formula & symmetry & case & theory & remark & result \\
\hline
TaTi$_6$SiC$_4$ & P$\bar{6}$m2, No. 187 & - & HSE06 & - & density of states within about 0.4 eV of the Fermi level 0.362 states/eV per atom \\
Rh3Cu6InSn2 & C2/m & +4.5% shear strain between [010] and [100] & WC & - & density of states within about 0.4 eV of the Fermi level 0.380 states/eV per atom \\
nine-layer rhombohedral barium ruthenate & - & +1.6% uniaxial strain along [0001], other dimensions held & SOGGA11 & - & density of states within about 0.4 eV of the Fermi level 0.594 states/eV per atom; energy relative to the unstrained cell 1.706 meV/atom; uniaxial stress, positive in tension 3.228 GPa \\
Ag$_2$Ir$_2$Ca$_3$BaN$_2$ & Fmmm, No. 69 & - & HSE06 & - & density of states within about 0.4 eV of the Fermi level 0.340 states/eV per atom; highest zone-centre vibration of the computed cell 853.5 cm⁻¹; energy of mixing from Ba2IrAgN and Ca2IrAgN in the P4/mmm structure 48.06 meV/atom \\
InSc$_2$YP & P4/mmm, No. 123 & - & HISS & - & density of states within about 0.4 eV of the Fermi level 0.383 states/eV per atom; highest zone-centre vibration of the computed cell 502.9 cm⁻¹ \\
A15 Mo3Si & Pm-3n & - & r2SCAN & - & density of states within about 0.4 eV of the Fermi level 0.437 states/eV per atom \\
Ge$_5$Sb$_3$ & Pm$\bar{3}$m, No. 221 & - & LDA & - & density of states within about 0.4 eV of the Fermi level 0.504 states/eV per atom \\
Ge$_4$S$_6$SeTe & R3m, No. 160 & - & PBEsol & - & density of states within about 0.4 eV of the Fermi level 0.300 states/eV per atom \\
In$_3$Sc$_6$CdMg$_2$ & C2/m, No. 12 & - & PBEsol & - & density of states within about 0.4 eV of the Fermi level 0.891 states/eV per atom \\
VGe$_3$S$_8$ & Immm, No. 71 & - & r2SCAN & not the ground state; doubtful & density of states within about 0.4 eV of the Fermi level 0.296 states/eV per atom; highest zone-centre vibration of the computed cell 408.0 cm⁻¹ \\
BiSn$_6$Au$_3$Sb$_2$ & C2/m, No. 12 & -0.75% uniaxial strain along [001] & HISS & - & density of states within about 0.4 eV of the Fermi level 0.373 states/eV per atom; energy relative to the unstrained cell 0.172 meV/atom; uniaxial stress, positive in tension -0.423 GPa \\
Sn$_2$Ru & I4/mcm, No. 140 & - & mBEEF & - & density of states within about 0.4 eV of the Fermi level 0.614 states/eV per atom \\